DFT results

1. gas-phase reaction Ga(NHMe)3 → GaH(NHMe)2 + HN=CH2: ωB97M-V//PBE0-D3(BJ) in PySCF (remark: not checked against measurements) activation enthalpy at 298 K (one step) 193.8 kJ/mol
2. oxygen–tungsten neutral-atom pair in isolation, lowest state identified, atoms colliding head-on, vs. initial relative kinetic energy: scalar-relativistic ωB97M-V (remark: not checked against measurements) distance of closest approach (at 300 eV) 0.676 Å, distance of closest approach (at 1000 eV) 0.4773 Å, distance of closest approach (at 3000 eV) 0.3248 Å